{"formula": "a single Na adatom on Au(100)", "xc": "transition-state theory on PBEsol with r2SCAN+rVV10's prefactor", "remark": "the same calculation in r2SCAN+rVV10 missed its lab check on barriers; the prefactor is assumed, and may be tenfold off", "exchange rate per path with a surface atom at 25 °C [s⁻¹]": 0.056, "exchange rate per path with a surface atom at 100 °C [s⁻¹]": 31, "exchange rate per path with a surface atom at 250 °C [s⁻¹]": 43000, "exchange rate per path with a surface atom at 400 °C [s⁻¹]": 2.3e+06}
{"formula": "Mn at the Mo(110)/TaN(0001) coincidence interface with N-terminated WC-type TaN", "case": "substituting on the most compressed Mo site, one solute atom per 1.05 nm², matched at 15:14 surface cells, rotated by 0.4°, TaN strained by 1.4% and -0.7%", "xc": "DFT-r2SCAN", "remark": "not checked against measurements; an idealized interface, with no sites tried inside the TaN", "segregation energy relative to a substitutional site in bulk Mo (negative = favorable segregation) [eV]": 0.02}
{"formula": "β-gallia", "sg": "C2/m, monoclinic", "case": "Ca–vacancy complex (Ca_Ga–Vac_O), on the Ga site with 4 O neighbours at a mean 1.84 Å and the O site with 3 Ga neighbours at a mean 1.91 Å, net spin 2 μB at charge +3 and 1 μB at charge +2", "xc": "DD-r2SCAN", "mass-weighted displacement ΔQ between charge states +3 and +2 [amu^½ Å]": 2.94, "largest atomic displacement between the +3 and +2 charge states [Å]": 0.24}
{"formula": "Ni(EtCp)2 adsorbed on Al/Ni-terminated NiAl(110) precovered with 21.9 Ni per nm²", "case": "1.64 nm² cell", "xc": "optB88-vdW//rev-vdW-DF2", "remark": "the same calculation in rev-vdW-DF2 missed its lab check on clean surfaces; the program warned about an electronic state", "E_ads (negative if bound) [eV]": -2.42}
{"formula": "WF6 adsorbate on the (110) face of fluorinated rutile GeO2, 5.6 terminal F/nm² and 5.6 bridging F/nm²", "case": "coverage 0.93 per nm², intact", "xc": "r2SCAN+rVV10", "nearest nonbonded approach of adsorbate W to surface F [Å]": 3.50, "largest change in W-F bond length on adsorption [Å]": 0.006}
{"formula": "N_O defect in a-In-Ga-Zn-O with a cation ratio of In:Ga:Zn = 2:1:3", "case": "at an O site originally bonded to Ga at 1.86 Å, Zn at 1.95 Å, Ga at 1.95 Å", "xc": "DFT-HSE06", "remark": "a learned potential made the glass; not checked against measurements, and a related check on crystals missed; a single hole may be bound too weakly; one site in one model", "defect correlation energy U_eff [eV]": -1.06}
{"formula": "reaction Al(iPr-amd)(CH3)* → Al(iPr-amd)* + CH3* on Al-terminated Ni2Al3(10-11)", "case": "iPr-amd: N,N'-diisopropylacetamidinate", "xc": "rev-vdW-DF2", "remark": "this method missed its lab check; a much lower path may exist", "forward activation barrier from the adsorbed reactant [eV]": 1.16}
{"formula": "reaction Ir(C2H4)2(acac)* → Ir(C2H4)2* + acac* on Ir(111) precovered with 7.4 O per nm²", "case": "1.61 nm² cell, acac: acetylacetonate", "xc": "optB88-vdW//rev-vdW-DF2", "remark": "the same calculation in rev-vdW-DF2 missed its lab check on clean surfaces' barriers", "forward activation barrier from the adsorbed reactant [eV]": 0.96, "E_TS − E(gas-phase reactant) [eV]": -0.70, "transition-state energy relative to that on the clean surface, both referenced to the gas phase [eV]": 1.32}
{"formula": "hydroxylated HfO2(-111) of the monoclinic phase, with 2.3 terminal and 2.3 bridging OH groups per nm²", "case": "reaction OH* + tBuOH → OtBu* + H2O (surface group's replacement), 1.31 nm² cell", "xc": "r2SCAN+rVV10", "remark": "charges from the smooth valence density", "atoms-in-molecules (Bader) charge on the reacting hydrogen in the activated complex [e]": 0.66}
{"formula": "gaseous OiPr", "case": "name: isopropoxyl radical", "xc": "binary-encounter-Bethe (BEB) theory on G0W0 levels//ωB97X-D3(BJ)", "remark": "not checked against measurements", "k_iz (Maxwellian, T_e = 2 eV) [m³/s]": 1.1e-16, "k_iz (Maxwellian, T_e = 3 eV) [m³/s]": 1.2e-15, "k_iz (Maxwellian, T_e = 5 eV) [m³/s]": 9.7e-15, "k_iz (Maxwellian, T_e = 10 eV) [m³/s]": 5.9e-14}
{"formula": "a bilayer of PtSSe (S-Pt-Se from the bottom) on SnS2 in AbC AcB stacking", "case": "sites lettered from the bottom, anions in capitals, strained to a common lattice", "xc": "rev-vdW-DF2", "remark": "not checked against measurements", "valence band edge referenced to the upper vacuum level [eV]": -5.592, "E_CBM w.r.t. the vacuum above the top surface [eV]": -4.713}
{"formula": "(001)Si/Si4O5N2 structure", "case": "O atom (bonded to 3 Si at 1.73 to 1.84 Å; 4.6 Å from the defect's centre; 0.7 Å into the amorphous Si4O5N2 from the interface) at an O vacancy (charge +1; spin moment 1 μB; 4.7 Å into the amorphous Si4O5N2 from the interface) in a stack", "xc": "r2SCAN ΔSCF on HSE06 geometries", "remark": "atoms' shifts narrowly missed their lab check; one small model of the interface; the mean of any spin-split line; atoms move off their sites; a bond of the stack has broken", "O 1s core-level shift relative to the same atom in the defect-free structure [eV]": 2.17}
{"formula": "added hydrogen atom in amorphous Ru37Ta37N26", "case": "mean over cells", "xc": "r2SCAN on a learned potential's geometries", "remark": "a learned potential made the glass; too high, as those sites weren't relaxed in DFT", "median energy of metastable sites above the most stable site [eV]": 0.67}
{"formula": "zincblende ZnS(110) surface with one H2S adsorbed per surface Zn atom and 1/3 of the molecules dissociated to SH + H", "case": "band of the scissor of SH2 bonded to Zn (the higher in wavenumber of 2 such; one mode per cell) at the reacting site after the step S-H* + SiMe3(NMe2) → S-SiMe3* + HNMe2, 1.2 nm² cell", "xc": "DFT-PBEsol", "remark": "not checked against measurements; the product may have lower forms", "surface-normal component of the infrared intensity per cell [km/mol]": 0.4}
{"formula": "bixbyite indium sesquioxide", "sg": "Ia-3, cubic", "case": "Ti–Zn complex (Ti_In–Zn_In), charge +1, spin 1/2, on the In site with 6 O at a mean 2.19 Å and the In site with 6 O at a mean 2.19 Å, about C1 symmetry, nucleus: Zn with 4 O at 1.98 to 2.13 Å, part of the defect, 2.68 Å from the atom with the most spin", "xc": "r2SCAN on HSE06 geometries", "remark": "a lower, rearranged state exists; the isotropic part lacks core polarization", "isotropic hyperfine coupling constant of ⁶⁷Zn [MHz]": -17.1, "axial component (A∥ − A_iso)/2 of the ⁶⁷Zn hyperfine tensor [MHz]": 1.99}
{"formula": "MoC", "sg": "P-6m2", "case": "Zr on Mo's site, rich limits set by the pure elements or spontaneous vacancies, ignoring other compounds", "xc": "optB86b-vdW on r2SCAN geometries", "remark": "not checked against measurements", "defect formation energy of dissolved Zr, Mo-rich chemical potentials, bulk Zr reference [eV]": 0.75, "defect formation energy of dissolved Zr, C-rich chemical potentials, bulk Zr reference [eV]": 0.30}